Computed values

| crystal | space group | system | theory | remark | net μ_spin per cell [Bohr magnetons] | maximum local spin moment [Bohr magnetons] |
|---|---|---|---|---|---|---|
| monoclinic ordered KTa₀.₅Nb₀.₅O₃ | No. 8 | neutral V_{K} defect (site 1 of 2), 30-atom cell | r2SCAN meta-GGA | doubtful | 0.500 | 0.050 |
| Sr2FeNbO6 | P21/c | neutral Nb-on-Fe antisite, 40-atom cell | r2SCAN+rVV10 | not the ground state | 13 | 3.842 |